Computed values

ordered Mg0.25Zn0.75S [P3m1, trigonal] by r2SCAN → lattice constant a 3.854 Å, lattice constant c 12.64 Å, density 3.561 g/cm³, mean distance to the nearest neighbour 2.345 Å
Cu2Ni6C [Fm-3m, cubic] by PET-OMat-S (machine-learned potential) → volume 10.5 Å³/atom
Ca2Ba2SiGeS8 [Pm, monoclinic] by r²SCAN+D3(BJ)-ATM → mean electron mass 0.81 m_e
TlYSTe [R3m, rhombohedral] by PBEsol → elastic constant C13 23.10 GPa, elastic constant C33 53.23 GPa, elastic constant C44 15.52 GPa, Poisson's ratio (Hill average) 0.287, longitudinal speed of sound in a polycrystal 3.046 km/s, transverse speed of sound in a polycrystal 1.664 km/s